The step along [010] on the Al-ended (100) surface of NiAl (Pm-3m) (unreconstructed, one layer high, from the vicinal (501) surface with terraces 14.3 Å wide, second lowest-energy edge termination in PBEsol at midway chemical potentials, whose least coordinated atom is Al with 6 neighbours, with 0.5 more Al atoms per period than the crystal and its terraces would have) was studied in RPBE on rescaled PBEsol geometries (remark: the same calculation in r2SCAN+rVV10 missed its lab check; may include a rearrangement that the flat terrace's cell can't make; the unreconstructed terrace may be unstable against steps), where its step energy per repeat unit at the midpoint of the pure-element chemical potential limits equals 431 meV, its step formation energy β per unit length (chemical potentials halfway between the elemental limits) equals 147.8 meV/Å, its E_step per period (Ni-rich, μ_Ni = μ of pure Ni) equals 753 meV and its E_step per period (Al-rich, μ_Al = μ of pure Al) equals 109 meV.